Computed values

* SmSbTe (P4/nmm), at the lattice parameters of LaSbTe: WC theoretical band gap 0.0 eV
* Sr2MnTeO6 (I4/m): r²SCAN (remark: not the ground state) theoretical band gap 0.3 eV